First-principles data

- CaAgCd (space group #62): r²SCAN, for the best-conducting or the mean polarisation energy of the lowest plasmon for the best-conducting or the mean polarisation 8.36 eV
- NaSnAs (space group P63mc): r²SCAN+rVV10 hole mass in the heaviest direction 2.62 mₑ, holes' distance to the next band at their edge 1.16 eV, electrons' least distance to the next band, among the states near their edge 0.88 eV, holes' least distance to the next band, among the states near their edge 0.23 eV, complexity factor of the holes 19.8